{"formula": "bare TiN(100) versus amorphous HfO2 with 6.7 OH per nm²", "case": "initial uptake of tetrakis(dimethylamido)hafnium after the inhibitor butanethiol (100 Pa; a full layer wherever it stays), precursor at 10 Pa", "xc": "transition-state theory on r2SCAN+rVV10 (no better than guessing on published processes)", "remark": "this method missed its lab check on sticking probabilities; first steps on ideal surfaces, not a film's selectivity; one patch of a glass that a learned potential made; the limits are for a further step that takes 1 s or no time; this approach missed its lab check on selectivity; uptake on HfO2 may be too low; uptake on TiN(100) is rough", "lower bound of log10 of the TiN(100)-to-HfO2 uptake-rate ratio at 150 °C": -69.9, "lower bound of log10 of the TiN(100)-to-HfO2 uptake-rate ratio at 250 °C": -58.7, "upper limit of log10 of the uptake rate on TiN(100) over that on HfO2 at 150 °C": -65.5, "upper limit of log10 of the uptake rate on TiN(100) over that on HfO2 at 250 °C": -53.0}